r2SCAN meta-GGA run on Ag2Sr2SeTeF2 (P4mm, no. 99), Y_Sr center (site 1 of 2), 1 in 8 finished: substitution energy = 1.51 eV
HSE06 hybrid DFT run on Al6P2AsSb3 (P3m1, no. 156), Se_Sb center (site 1 of 3), 1 in 12 (remark: doubtful: it includes the strain energy of another functional's geometry) finished: substitution energy = -0.33 eV
PET-OMat-S (machine-learned potential) run on tetragonal IrV, Fe_Ir center, 1 in 16 finished: substitution energy = 1.01 eV
PET-OMat-S (machine-learned potential) run on AgRh2Y5 (Fmmm, no. 69), Cu_Ag center, 1 in 4 finished: substitution energy = 0.48 eV